Calculated properties

Q: What does r²SCAN give for alpha-magnesium sulfate?
A: The electron mass parallel to the a-axis is 0.44 m_e, the electron mass parallel to the b-axis is 0.52 m_e and the c-axis electron effective mass is 0.57 m_e.

Q: What does r²SCAN give for Rb₃B₆O₁₀Cl (R3m)?
A: The effective mass of conduction electrons within the a–b plane is 0.52 m_e and the c-axis electron effective mass is 0.49 m_e.

Q: What does r2SCAN+rVV10 give for RbBeInBr₄ (P2₁/m)?
A: The electron mass parallel to the b-axis is 0.95 m_e, the effective electron mass at 18° to the a direction is 2.0 m_e and the me* (18° from c*) is 2.3 m_e.

Q: What does r2SCAN+rVV10 give for Rb₃Li₂PbCl₉ (P3̄m1)?
A: The effective mass of conduction electrons within the a–b plane is 0.49 m_e and the c-axis electron effective mass is 0.68 m_e.

Q: What does r²SCAN give for KTlAgF₆ (C2)?
A: The electron effective mass at 3° from [101] is 21 m_e and the electron mass parallel to the b-axis is 26 m_e.

Q: What does r2SCAN+rVV10 give for NpOF₄ (I4/m)?
A: The c-axis electron effective mass is 1.4 m_e.

Task: estimate the r2SCAN+rVV10 result for YCuTe2 (P-421m).
Answer: effective mass of conduction electrons within the a–b plane 0.66 m_e and c-axis electron effective mass 0.43 m_e

Q: What does r2SCAN+rVV10 give for Ba3ThSe5S2 (Imm2)?
A: The electron mass parallel to the a-axis is 0.45 m_e, the c-axis electron effective mass is 0.87 m_e and the electron mass parallel to the b-axis is 1.7 m_e.

Task: estimate the r²SCAN result for Na₃ThF₇ (Cm).
Answer: electron mass parallel to the a-axis 0.72 m_e, electron mass parallel to the b-axis 0.76 m_e and effective electron mass along c* 0.82 m_e

Task: estimate the r²SCAN result for InSnF₅ (Immm).
Answer: electron mass parallel to the b-axis 0.57 m_e, electron mass parallel to the a-axis 0.60 m_e and c-axis electron effective mass 0.93 m_e

Q: What does r²SCAN give for K2Tl2PtO6 (C2/m)?
A: The electron effective mass at 3° from [101̄] is 0.63 m_e, the electron mass parallel to the b-axis is 0.67 m_e and the electron effective mass at 3° from [101] is 0.68 m_e.

Q: What does r2SCAN+rVV10 give for TlPt₂S₃ (R3̄m)?
A: The effective mass of conduction electrons within the a–b plane is 0.41 m_e and the c-axis electron effective mass is 0.74 m_e.

Task: estimate the r²SCAN result for RbTlTiO₃ (Cmcm).
Answer: c-axis electron effective mass 1.4 m_e, electron mass parallel to the a-axis 1.6 m_e and electron mass parallel to the b-axis 12 m_e

Q: What does r²SCAN give for Fr₂KGdF₆ (P1̄)?
A: The me* (3° from c*) is 1.2 m_e and the electron effective mass perpendicular to that direction is 1.2 m_e.

Q: What does r2SCAN+rVV10 give for RaCdOSe (P6₃mc)?
A: The effective mass of conduction electrons within the a–b plane is 0.17 m_e and the c-axis electron effective mass is 0.34 m_e.

Task: estimate the r²SCAN result for YCuSnS₃ (Cmcm).
Answer: electron mass parallel to the a-axis 0.47 m_e, electron mass parallel to the b-axis 0.51 m_e and c-axis electron effective mass 1.6 m_e